Simulation summary

Task: estimate the r2SCAN ΔSCF result for an O atom (bonded to 1 Si at 1.62 Å and 1 Ti at 1.88 Å with an angle of 95°; bonded to the added Ti; 4.0 Å into the amorphous SiO2 from the electrode's outer plane) at Ti on Si's site (2.1 Å into the amorphous SiO2 from the electrode's outer plane) in a stack of amorphous SiO2 between TiN(001) electrodes with 1.7 more O per nm² (remark: atoms' shifts narrowly missed their lab check; one small model of the interface).
Answer: ΔE$_{B}$(O 1s) relative to the same atom in the defect-free system -2.17 eV